Calculated properties

With PBEsol+U, we obtain for MnLiCsTe₂ (I4̄m2) (remark: not the ground state) a calculated energy band gap of 1.71 eV. With B1WC, we obtain for wurtsalt ZnZrN2 (P3m1) a calculated energy band gap of 3.25 eV. Measurements on Si (diamond structure, Fd-3m) at ambient pressure find a band gap of 1.12 eV. Calculations on elemental silicon (Si) (P2₁/m) (P = 2 GPa) with rVV10 yield a calculated energy band gap of 0.36 eV. With vdW-DF-cx, we obtain for NaGeSb (P6₃mc) (+2% biaxial (0001) strain at constant perpendicular cell length) a calculated energy band gap of 0.00 eV. With GGA-PBEsol, we obtain for ZnNa₄P₂ (R3̄m) a calculated energy band gap of 0.89 eV. Measurements on CdSiAs2 (I-42d) find a band gap of 1.6 eV (chalcopyrite, 298 K). Calculations on chalcopyrite CdSiAs2 (I-42d) with LDA (VWN) yield a calculated energy band gap of 0.40 eV. Calculations on HfLu₂C₂ (Immm) with GAM yield a calculated energy band gap of 0.00 eV. Calculations on YZn5Sb (P4/mmm) with optB88-vdW yield a calculated energy band gap of 0.00 eV.